Crystal & Space group & Case & Method & Remark & Theoretical electronic band gap [eV] & lab value \\
\hline
Ca2IrPtO6 & P-3m1, #164 & - & DFT-r2SCAN & - & 0.00 & - \\
Bi2O2Te & I4/mmm, #139 & +1.5% shear strain between [100] and [001] & r²SCAN-L & doubtful: the gap is so narrow that the bands may be crossed or inverted & 0.11 & - \\
RhCu7 & Fm-3m, #225 & +2% biaxial strain in the (001) plane & r²SCAN+rVV10 & - & 0.00 & - \\
Bi2Se & P-3m1 & +0.75% shear strain between [11-20] and [1-100] & HSE06+D3(BJ) & - & 0.00 & - \\
B1 AlN & - & - & r²SCANh & - & 6.28 & AlN (wurtzite, P63mc): band gap 6.2 eV (300 K, direct) \\
GaAs5 & Cc, #9 & at 6 GPa & rev-vdW-DF2 & - & 0.00 & - \\
Al6N3P2As & Pmm2, #25 & - & DFT-HSE06 & - & 0.00 & - \\
PrAg7O12 & Im-3 & - & DFT-r2SCAN & 4f levels left out & 0.00 & - \\
CaH2S2 & P-3m1, #164 & - & r²SCAN+rVV10+SOC & - & 3.70 & - \\
NiAuPd3Al & P-6m2 & on the lattice of NiAuPd3In & DFT-PBEsol & - & 0.00 & - \\
Ti6AlGaN2 & Amm2 & - & DFT-r2SCAN & - & 0.00 & - \\
Li2ScInS4 & P2221, #17 & - & sX-LDA & - & 3.35 & - \\